Calculated properties

The (010) facet of orthorhombic zirconium disilicide [Cmcm] was studied in DFT-r2SCAN, where its molecular H2 adsorption energy (DFT, r2SCAN) equals -0.07 eV.
Within DFT-r2SCAN, the (001) surface of MoGaAl [I41/amd] is found to have a molecular H2 adsorption energy (DFT, r2SCAN) of -0.67 eV.
Within DFT-r2SCAN, the (10-12) facet of hexagonal YPdSb (yttrium palladium antimonide) [P63mc] is found to have a molecular H2 adsorption energy (DFT, r2SCAN) of -0.20 eV.
Within DFT-r2SCAN, the (103) facet of tetragonal Y2BiO2 (yttrium bismuth oxide) [I4/mmm] is found to have a molecular H2 adsorption energy (DFT, r2SCAN) of -0.11 eV.
Within DFT-r2SCAN, the (131) facet of monoclinic LiNi4CrO6 (lithium nickel chromium oxide) [C2/m] is found to have a molecular H2 adsorption energy (DFT, r2SCAN) of -0.16 eV.
Within DFT-r2SCAN, the (100) facet of tetragonal zirconium silicon selenide [P4/nmm] is found to have a molecular H2 adsorption energy (DFT, r2SCAN) of -0.21 eV.
Within DFT-r2SCAN, the (111) surface of EuErRuH6 [F-43m] is found to have a molecular H2 adsorption energy (DFT, r2SCAN) of -0.16 eV.
Within DFT-r2SCAN, the (21-31) facet of rhombohedral La6WO12 (lanthanum tungsten oxide) [R-3] is found to have a molecular H2 adsorption energy (DFT, r2SCAN) of -0.11 eV.
The (41-1) facet of triclinic TiZnAl17As19 (titanium zinc aluminum arsenide) [P1] was studied in DFT-r2SCAN, where its molecular H2 adsorption energy (DFT, r2SCAN) equals -0.41 eV.
The (100) surface of Cs3InO3 [P21/c] was studied in DFT-r2SCAN, where its molecular H2 adsorption energy (DFT, r2SCAN) equals -0.16 eV.
Within DFT-r2SCAN, the (010) facet of monoclinic MgBe2S3 (magnesium beryllium sulfide) [Cc] is found to have a molecular H2 adsorption energy (DFT, r2SCAN) of -0.17 eV.
The (100) facet of monoclinic strontium dialuminate [C2/c] was studied in DFT-r2SCAN, where its molecular H2 adsorption energy (DFT, r2SCAN) equals -0.10 eV.